Computed values

crystal	space group	system	method	remark	result
bilayer of GaSe-type GaInS2 (S-Ga-In-S from the bottom) on HfSe2 in AbC AbbA stacking	-	site letters run upward, cations lowercase and anions uppercase, layers constrained to equal in-plane lattice constants	LDA	not checked against measurements	d_int (distance between the layers' facing atomic planes) 2.845 angstrom; potential step (top vacuum minus bottom vacuum) -353.9 mV; in-plane rigid-layer mode frequency 18.7 1/cm; wavenumber of the rigid-layer breathing mode 30.2 1/cm
Cu(P(CH3)3)(acac) adsorbed on Al/Cu-terminated θ-CuAl2(101)	-	acac: acetylacetonate	RPBE//rev-vdW-DF2	the same calculation in rev-vdW-DF2 missed its lab check; some starts fell apart, so it may be short-lived	Ead (negative = bound) -0.89 eV; formation energy w.r.t. Cu(s) + CH₄(g) + H₂O(g) + PH₃(g) + H₂(g) 7.22 eV
scission of surface-bound OC(O)CFO into surface-bound CFO and CO₂ on Ir(100)	-	-	optB88-vdW//rev-vdW-DF2	not checked against measurements	surface reaction energy ΔE, each adsorbate in its own cell -0.73 eV
wurtzite AlN	-	tantalum substituting for aluminum, charge -1, spin 3/2, about Cs symmetry, nucleus: Ta with 5 N at 2.08 to 2.79 Å, part of the defect and with the most spin	HSE06	transition-metal guests' couplings missed their lab check; sensitive to the k-mesh; rough, as it's sensitive to the k-mesh; the orbital term is left out, and may be large; the isotropic part lacks core polarization; in a test radical the isotropic part was over 25% off the all-electron value	A_dip(¹⁸¹Ta) (A∥ = A_iso + 2A_dip) 28.3 MHz
monoclinic ZrO₂	P2₁/c, no. 14	hydrogen–yttrium defect pair (Hᵢ–Y_Zr), charge -1, spin 1/2, about C1 symmetry, nucleus: Zr with 7 O at 2.08 to 2.26 Å, 3.24 Å from the atom with the most spin	DD-PBE0 on HSE06 geometries	hardly checked against measurements for such a metal; this charge is never the stable one; much of the isotropic part may be the PAW potential's error; the isotropic part is numerically unsure by about 3 MHz; the orbital term is left out, and may be large; the isotropic part lacks core polarization	isotropic component of the ⁹¹Zr hyperfine tensor 27.3 MHz
formation of CH₃* and OH* from CH₃OH* on ruthenium (101̄5) precovered with CO at an areal density of 8.9 × 10¹⁴ cm⁻²	-	lateral cell area: 1.35 nm²	RPBE//rev-vdW-DF2	the layer rearranges into a higher form than its reference, and a lower one may exist; the search may have missed a lower arrangement of the layer	reverse Ea relative to isolated adsorbed products 1.47 eV; transition-state energy referenced to the vapor-phase reactant 1.89 eV; transition-state energy relative to that on the clean surface, both referenced to the gas phase 0.99 eV
tetragonal Al₃Hf	I4/mmm, no. 139	free-standing 0.94 nm thick (112) film, D0₂₂ (tI8) phase, 4-atomic-layer film, temperature 300 K, current flowing along [111̄]	RPBE on rescaled r2SCAN geometries	not checked against measurements	ballistic conductance per width G/W at -0.2 eV relative to the Fermi level 4.50 G₀/nm; ballistic conductance per width G/W at -0.1 eV relative to the Fermi level 5.82 G₀/nm; ballistic conductance per width G/W at +0.1 eV relative to the Fermi level 4.36 G₀/nm; ballistic conductance per width G/W at +0.2 eV relative to the Fermi level 4.07 G₀/nm
amorphous Ga-Zn oxide (Ga:Zn = 1:5)	-	metal with a share of the trapped electrons at an O vacancy holding one H (charge -1; with two electrons trapped on metals)	HSE06 ΔSCF on r2SCAN geometries	not checked against measurements; a learned potential made the glass; without the cell's charged background, about 0.2 eV higher per unit of positive charge; some sites may ionize in a larger cell; most sites are probably less stable than at charge +1	Ga 2p core-level shift (CLS) averaged over 14 Ga sites and referenced to the mean Ga binding energy in the defect-free film -0.59 eV; lowest Ga 2p chemical shift from the mean gallium binding energy in the defect-free film (14 sites where the atom is gallium) -0.96 eV; shift in Ga 2p core-electron binding energy (ΔCEBE) from the Ga average of the film without defects, maximum of 14 gallium sites -0.16 eV
polar orthorhombic (Pca21) Hf0.75Zr0.25O2 with Al on 6.25% of the cation sites and compensating vacancies on 1.56% of the O sites	-	stress-free, one quasi-random Hf23Zr7Al2O63 cell, uniform polarization reversal with the polar and spacer layers swapping roles	r2SCAN+rVV10	not checked against measurements	ferroelectric switching energy barrier 45.7 meV per formula unit; ΔE(reversed − initial), same dopant site occupancy 23.1 meV per formula unit; ferroelectric polarization Ps along c, half of the total reversal 2P_s 42.3 μC/cm2
amorphous In-Zn oxide (In:Zn = 2:1)	-	O atom (neighbours In at 2.09 Å (which has 5 O), In at 2.16 Å (5 O), In at 2.23 Å (5 O), In at 2.25 Å (6 O); 2.48 Å from the defect) at an O vacancy holding one H (charge +1; as H on metal; the missing O was bonded to 3 In and 1 Zn; nearest metals Zn at 2.0 Å, In at 2.1 Å, In at 2.2 Å, In at 2.8 Å and In at 3.5 Å)	r2SCAN ΔSCF	not checked against measurements; a learned potential made the glass; without the cell's charged background, about 0.2 eV higher per unit of positive charge	EB(O 1s) − ⟨EB(O 1s, defect-free film)⟩ 0.58 eV
ordinary Hf–O bond in the vicinity of the interface of amorphous HfO₂ on amorphous SiO₂	-	0.9 Å into the amorphous HfO2 from interface 2, total charge 0, reaction: Hf-O + H2 → Hf-H + H-O	r2SCAN	one path at one site in one model; the bonds that change differ from those named; not checked against measurements	barrier for the forward reaction 1.38 eV; ETS − EFS 0.57 eV; reaction energy 0.81 eV
a-InGaZnO (In:Ga:Zn = 2:1:2)	-	Ga atom (bonded to 4 O at 1.82 to 1.88 Å) (the higher in coupling of 2 such), quenched structure 5, no defects	LAK on r2SCAN geometries	such values missed their lab check; a learned potential made the glass	nuclear quadrupole coupling constant C_Q of ⁷¹Ga 19.0 MHz
added oxygen atom in amorphous Ni₆₀Nb₄₀	-	average over simulation cells, without tunneling correction	PBEsol + harmonic transition-state theory on rescaled r2SCAN geometries and vibrations	not checked against measurements; an unconverged hop may be higher; a most stable site has a host atom moved to another place, and a lower one may have been missed; for H in metallic glasses such barriers are mostly above the measured ones; a learned potential made the glass; may be off by several orders of magnitude	common logarithm of the diffusion coefficient D (m² s⁻¹) at 25 °C -35.8; common logarithm of the diffusion coefficient D (m² s⁻¹) at 100 °C -30.0; common logarithm of the diffusion coefficient D (m² s⁻¹) at 400 °C -19.6
Pca2₁ ZrO₂ with Mg on 6.25% and W on 6.25% of the cation sites	-	all stresses relaxed to zero, one SQS model Zr₂₈Mg₂W₂O₆₄, homogeneous (not domain-wall) switching with polar and spacer layers swapped	r2SCAN+rVV10	the band's highest image may be no saddle; another path to the same state is lower	V/N_cation at the transition state 36.58 Å³; calculated bandgap (at the transition state) 3.40 eV
monoclinic HfO₂(1̄11) ALD starting surface with 2.3 terminal hydroxyls and 2.3 bridging hydroxyls (OH) per nm²	-	reaction O-H* + CoCp2 → O-Co(C5H5)* + CpH (first ligand exchange), lateral cell area of 1.31 nm²	HSE06-D3(BJ)//r2SCAN+rVV10	not checked against measurements; its electronic state is in doubt	energy of reaction between isolated reactants and isolated products -0.39 eV; desorption energy of the volatile product -0.24 eV
a-InGaZnO (In:Ga:Zn = 1:1:4)	-	O atom (neighbours Zn at 1.94 Å (which has 4 O), Zn at 2.02 Å (4 O), Zn at 2.13 Å (3 O), In at 2.15 Å (5 O); 2.59 Å from the defect) at an O vacancy (charge 0; the missing O was bonded to 1 In and 3 Zn; nearest metals Zn at 1.5 Å, Zn at 1.6 Å, Zn at 1.6 Å, In at 2.4 Å and Zn at 3.6 Å), broadened by 1 eV, energy scale aligned to the experimental peak of ZnO	r2SCAN with half a core hole	not checked against measurements; a learned potential made the glass	cross section at the 1st of 2 maxima in the O K-edge NEXAFS spectrum 1.30 Mb; cross section at the 2nd of 2 maxima in the O K-edge NEXAFS 0.58 Mb
clean Si(111) 2×2, adatom/rest-atom reconstructed	-	surface Si atom (bonded to 4 Si; 1.9 Å below the adsorbate-free surface's top heavy atom; one of 2 alike) beside reacted AlMe3 (split into C2H6Al (on Si) and CH3 (on Si)), coverage = 0.65/nm2	HSE06 ΔSCF on r2SCAN+rVV10 geometries	its lab check passed, but had no case like this; the real surface's full reconstruction is left out; other products may be lower	EB(Si 2p3/2) (adsorbate-free surface E_vac = 0, calibrated to one experimental line) 104.09 eV; ΔBE(Si 2p3/2) vs. the substrate peak -0.02 eV
protonolysis reaction Co(CH₂CHCH₂)(CO)₃(g) + H₂O₂(g) → Co(OOH)(CO)₃(g) + CH₃CHCH₂(g)	-	-	PBE0-D3(BJ)//ωB97X-D3(BJ)	the same calculation in ωB97M-V missed its lab check on transition metals' reaction enthalpies	reaction enthalpy ΔHr (298 K) 27.5 kJ mol⁻¹
HfS2 (P-3m1) with As on 2.08% of the S sites (6.2×10²⁰ cm⁻³)	-	bulk layered crystal, periodic array of neutral dopants, at the undoped r2SCAN+rVV10 lattice, no spin-orbit coupling	HSE06 on r2SCAN+rVV10 geometries	not checked against measurements	change in energy on doping of the lowest minority-spin level arising from the splitting of the conduction band edge -0.005 eV; spectral weight of the lowest component of the split conduction band minimum in the minority-spin channel 86 %; dopant-induced shift ΔE of the second-lowest sublevel of the minority-spin conduction-band edge 0.177 eV; CBM spectral weight in the second lowest of its split levels (minority spin) 9 %
gas-phase dissociative ionization e⁻ + FeCpMe(CO)2 → FeCpMe(CO)⁺ + CO + 2 e⁻	-	-	PBE0-D3(BJ)//ωB97X-D3(BJ)	not checked against measurements; a ground state's spin is unsure	Eth (thermochemical, 0 K) 8.37 eV
tetragonal TaAs	I4₁md, no. 109	free-standing 2.93 nm thick (001) film, asymmetric slab of 20 atomic layers, Ta-terminated top surface	r2SCAN	magnetic here, unlike the bulk, perhaps spuriously	largest atomic moment, m_max 0.81 μB; minimum atomic magnetic moment m_min (negative when opposite to the largest moment) -0.03 μB; Σμ_i over all atoms in the 20-atom cell 0.86 μB
hydroxylated β-Ga₂O₃(010) at a terminal OH coverage of 5.8 nm⁻² and a bridging OH coverage of 5.8 nm⁻²	-	O atom (in C9H21O3Ti; bonded to C and Ti; accepting an H bond from O; one of 3 alike) of the adsorbed product of the step O-H* + Ti(OiPr)4 → O-Ti(OiPr)3* + iPrOH, coverage = 0.73/nm2	r2SCAN ΔSCF on r2SCAN+rVV10 geometries	not checked against measurements; the product may have lower forms	ΔBE of O 1s with respect to O bonded to C and Ti in isolated gas-phase titanium tetraisopropoxide 0.08 eV; initial-state part of the O 1s shift (relative to O bonded to C and Ti in gaseous Ti(OiPr)4) 1.20 eV; final-state (screening) part of the O 1s shift (relative to O bonded to C and Ti in gaseous Ti(OiPr)4) -1.12 eV
MoOCl₃ adsorbed on Mo(110) already carrying 3.6 C₂H₅ adsorbates per square nanometre	-	lateral cell area: 1.12 nm²	rev-vdW-DF2	this method missed its lab check on clean surfaces; it may split as it lands	Ead (negative = bound) -4.39 eV
amorphous indium gallium oxide with an atomic In:Ga ratio of 2:1	-	O atom (neighbours In at 2.11 Å (which has 6 O), In at 2.18 Å (4 O), In at 2.24 Å (5 O), In at 2.52 Å (7 O); 3.46 Å from the defect) at an O vacancy holding one H (charge -1; as H on metal; the missing O was bonded to 2 In and 2 Ga; nearest metals In at 1.6 Å, In at 2.0 Å, Ga at 2.2 Å, Ga at 3.0 Å and Ga at 3.3 Å)	LAK ΔSCF on r2SCAN geometries	not checked against measurements; a learned potential made the glass; it may ionize in a larger cell; metals trap two of the electrons, and in HSE06 such forms are almost never as stable as charge +1; includes a lasting rearrangement of the glass; without the cell's charged background, about 0.2 eV higher per unit of positive charge	EB(O 1s) − ⟨EB(O 1s, defect-free film)⟩ -1.27 eV